the reaction H2O2* → 2 OH* on Rh(111) precovered with 6.0 Cl per nm², 1.01 nm² cell by harmonic transition-state theory on rev-vdW-DF2 (remark: this method missed its lab check on clean surfaces' barriers; the saddle has no imaginary mode on a rigid slab; any barrier to entering the layer is left out; the saddle is mainly another motion than the bond's breaking) → log10 of the reaction probability per collision from the gas (300 °C, if the layer doesn't block it) -0.2
Zn-substituted rocksalt MgO (2 Zn_Mg per 16-f.u. cell), one quasi-random cell, stress-free, space group Fmmm by DFT (PBEsol) (remark: not checked against measurements) → lowest zone-center optical phonon (32-atom cell, no LO-TO splitting) 156 cm-1, highest zone-center optical phonon (32-atom cell, no LO-TO splitting) 573 cm-1
niobium diboride (NbB2) (space group #191), substitutional Ag impurity at the B site (Ag(B)) by DFT (r2SCAN) → Bader charge of Ag -0.93 e, magnetic moment of Ag 0 μB, relaxation volume 15.4 Å³, shortest Ag-B distance 2.04 Å, shortest Ag-Nb distance 2.62 Å
alpha-germanium, F–In complex (F(i)–In(Ge)), in its lowest form at each charge by DD-r2SCAN (remark: the pair may not be bound) → relaxation volume (charge -2, Fermi level at the valence band top) 19.4 Å³, relaxation volume (charge -2, Fermi level at the conduction band bottom) 3.9 Å³, slope of the formation energy with tensile biaxial strain in the (001) plane (charge -2, Fermi level at the valence band top) -117 meV/%, slope of the formation energy with tensile strain under uniaxial stress along [110] (charge -2, Fermi level at the valence band top, minimum over orientations) -63 meV/%, slope of the formation energy with tensile strain under uniaxial stress along [110] (charge -2, Fermi level at the valence band top, maximum over orientations) -51 meV/%